crystal; symmetry; functional; heat of formation [eV atom⁻¹]
Ti2IrCuGe2; I-42d; HSE06 hybrid DFT; -0.62
ZnPd3O7; R-3; r2SCAN meta-GGA; -0.67
calcium dichromate; P21; r²SCANh; -2.02
LuScAl2O6; Pmc21; r2SCAN meta-GGA; -3.58
HfNbBi2; P4mm; r²SCAN+D4; -0.17
Na8SrCaFe6(PO4)8; P-1; r²SCAN+U; -2.45
SrCd3O4; Cmmm; HSE06 hybrid DFT; -1.45
In2P3N7; P-421m; r2SCAN meta-GGA; -0.42
LiIn3GaP3TeS; Imm2; r²SCAN+rVV10; -0.58
ZrSnTe3; C2/m; HSE06 hybrid DFT; -0.67
NH4AlGeO4; Cc; r2SCAN meta-GGA; -1.53
RbBaYWO6; P4/nmm; r2SCAN meta-GGA; -3.00